Calculated properties

crystal, space group, case, functional, result
TcRb2Cl2I4 (110) surface, "C2/m, No. 12", 6.1-Å-thick slab, MACE-MPA-0 (machine-learned potential), surface energy σ 0.02 J/m²
ZnMn2O6, "P-31m, No. 162", -, DFT-r2SCAN, electronic density of states near the Fermi level (within about 0.4 eV) 0.424 states/eV per atom; spin polarization near E_F 98.84 %; maximum atom-resolved spin moment 2.354 μB